Ge4MnSe5, (100)-cut slab, about 9 Å thick, with tin in place of the outermost germanium
functional: PBEsol
largest spin moment on one atom: 4.083 μB

ScSe3Si, thallium dopant on a silicon site in a sheet, 1-in-8 replacement
functional: PBEsol
ionization potential: 5.67 eV

Ni8Te (I4/mmm), (001) surface, 7.2 Å film
functional: LDA
calculated band gap: 0.00 eV

MoSe4Sn, bromine dopant on a selenium site (next to 2 Mo and 1 Sn) in a sheet, 1-in-24 replacement
functional: LDA
remark: doubtful: it includes the strain energy of another functional's geometry
substitution energy: -0.36 eV